crystal	case	theory	remark	result
amorphous Si3N4 with 4.3×10¹⁴ cm⁻² NH2 and 4.3×10¹⁴ cm⁻² NH	reaction [C2H4S2]H* + Ru(EtCp)2 → [C2H4S2]Ru(EtCp)* + EtCpH (Ru(EtCp)2 = bis(ethylcyclopentadienyl)ruthenium) at a full inhibitor layer of 1,2-ethanedithiol (bound by ethanedithiol + NH2* → C2H5S2* + NH3; 3.4 per nm²), less one molecule per cell,, A = 1.16 nm², P = 10 Pa	transition-state theory on ωB97M-V//r²SCAN+rVV10	not checked against measurements; a lower path may exist; its edge-sharing tetrahedra may be unusually reactive; one patch of a glass that a learned potential made; the product can fall back, so it assumes a further step that takes 1 s; the reference layer relaxed to a lower form; the slab has a lower form; with estimated vibrations	base-10 logarithm of the per-site net rate in s⁻¹ at 150 °C, assuming no competing reactions -15.5; base-10 logarithm of the per-site net rate in s⁻¹ at 250 °C, assuming no competing reactions -14.3; base-10 logarithm of the per-site net rate in s⁻¹ at 350 °C, assuming no competing reactions -11.9
methylated a-SiO2 (SiOCH model) with 2.8 Si-CH3 and 1.4 OH per nm²	reaction CoCp(CO)2 → Co(C5H5)(CO)* + CO (CoCp(CO)2 = dicarbonyl(cyclopentadienyl)cobalt) at a full inhibitor layer of acetic acid (bound by AcOH + OH* → C2H3O2* + H2O; 0.7 per nm²), A = 1.45 nm², P = 10 Pa	transition-state theory on rev-vdW-DF2//r²SCAN+rVV10	not checked against measurements; one patch of a glass that a learned potential made; the slab may have a lower form; with estimated vibrations	base-10 logarithm of the per-site net rate in s⁻¹ at 150 °C, assuming no competing reactions -20.0; base-10 logarithm of the per-site net rate in s⁻¹ at 250 °C, assuming no competing reactions -16.3; base-10 logarithm of the per-site net rate in s⁻¹ at 350 °C, assuming no competing reactions -13.8
bare TiSi2 (C54) (001)	reaction Hf(NMe2)4 → C8H23HfN4* + H* (by C-H scission; Hf(NMe2)4 = tetrakis(dimethylamido)hafnium) at a full inhibitor layer of pyridine (bound by pyridine → C5H4N* + H*; 3.8 per nm²), less one molecule per cell,, A = 1.57 nm², P = 10 Pa	transition-state theory on r²SCAN+rVV10	not checked against measurements; assumes that the H is carried off; from a constrained structure, not a true saddle; its electronic state is in doubt; the slab has a lower form; with estimated vibrations	base-10 logarithm of the per-site net rate in s⁻¹ at 150 °C, assuming no competing reactions -16.4; base-10 logarithm of the per-site net rate in s⁻¹ at 250 °C, assuming no competing reactions -14.6; base-10 logarithm of the per-site net rate in s⁻¹ at 350 °C, assuming no competing reactions -13.4
NiAl (110), bare	reaction MoO2Cl2 → MoO2Cl* + Cl* at a full inhibitor layer of aniline (bound by aniline → C6H6N* + ½ H2; 4.3 per nm²), A = 0.92 nm², P = 10 Pa	transition-state theory on optB88-vdW//r²SCAN+rVV10	not checked against measurements; from a constrained structure, not a true saddle; other bonds change too; the inhibitors move aside, over an unknown barrier; the product can fall back, so it assumes a further step that takes 1 s; the top may be a constrained point on the way into the layer; with estimated vibrations	base-10 logarithm of the per-site net rate in s⁻¹ at 250 °C, assuming no competing reactions -14.4; base-10 logarithm of the per-site net rate in s⁻¹ at 400 °C, assuming no competing reactions -14.2; base-10 logarithm of the per-site net rate in s⁻¹ at 550 °C, assuming no competing reactions -14.1
clean (110) facet of Mo	reaction Mo(MeCp)(CO)2(NO) → O* + C8H7MoNO2* (Mo(MeCp)(CO)2(NO) = dicarbonyl(methylcyclopentadienyl)(nitrosyl)molybdenum) at a full inhibitor layer of aniline (bound by aniline → C6H6N* + ½ H2; 2.6 per nm²), less one molecule per cell,, A = 1.54 nm², P = 10 Pa	transition-state theory on r²SCAN+rVV10	not checked against measurements; with estimated vibrations	base-10 logarithm of the per-site net rate in s⁻¹ at 150 °C, assuming no competing reactions 4.2; base-10 logarithm of the per-site net rate in s⁻¹ at 250 °C, assuming no competing reactions 4.2; base-10 logarithm of the per-site net rate in s⁻¹ at 350 °C, assuming no competing reactions 4.1
clean (111) facet of Cu	reaction [C6H6N]* + Si2Cl6 → Cl* + [C6H6N]Si(SiCl3)Cl2 at a full inhibitor layer of aniline (bound by aniline → C6H6N* + ½ H2; 5.4 per nm²), less one molecule per cell,, A = 1.48 nm², P = 10 Pa	transition-state theory on r²SCAN+rVV10	not checked against measurements; a higher saddle may lie on the way; a lower path may exist; from a constrained structure, not a true saddle; the separated products may be too high; the top may be a constrained point on the way into the layer; with estimated vibrations	base-10 logarithm of the per-site net rate in s⁻¹ at 250 °C, assuming no competing reactions -22.8; base-10 logarithm of the per-site net rate in s⁻¹ at 400 °C, assuming no competing reactions -17.8; base-10 logarithm of the per-site net rate in s⁻¹ at 550 °C, assuming no competing reactions -14.5
amorphous HfO2 with no terminating surface groups	reaction Ru(dmbd)(CO)3 → Ru(dmbd)(CO)2* + CO (Ru(dmbd)(CO)3 = tricarbonyl(2,3-dimethylbutadiene)ruthenium), A = 1.19 nm², P = 10 Pa	transition-state theory on rev-vdW-DF2//r²SCAN+rVV10	this method missed its lab check on sticking probabilities; a lower path may exist; one patch of a glass that a learned potential made	base-10 logarithm of the per-site net rate in s⁻¹ at 150 °C, assuming no competing reactions -7.1; base-10 logarithm of the per-site net rate in s⁻¹ at 250 °C, assuming no competing reactions -6.3; base-10 logarithm of the per-site net rate in s⁻¹ at 350 °C, assuming no competing reactions -5.7; base-10 logarithm of the per-site net rate in s⁻¹ at 450 °C, assuming no competing reactions -5.2
disordered RuO2 on Ru(0001) with an OH density of 3.8 nm⁻² (ruthenium native-oxide model)	reaction O-H* + HfCp2Cl2 → O-Hf(C5H5)2Cl* + HCl (HfCp2Cl2 = dichlorobis(cyclopentadienyl)hafnium), A = 1.57 nm², P = 10 Pa	transition-state theory on rev-vdW-DF2//r²SCAN+rVV10	this method missed its lab check on sticking probabilities; a lower path may exist; includes a rearrangement of the surface; its electronic state is in doubt; one patch of a glass that a learned potential made	base-10 logarithm of the per-site net rate in s⁻¹ at 150 °C, assuming no competing reactions 4.1; base-10 logarithm of the per-site net rate in s⁻¹ at 250 °C, assuming no competing reactions 3.8; base-10 logarithm of the per-site net rate in s⁻¹ at 350 °C, assuming no competing reactions 3.2; base-10 logarithm of the per-site net rate in s⁻¹ at 450 °C, assuming no competing reactions 2.7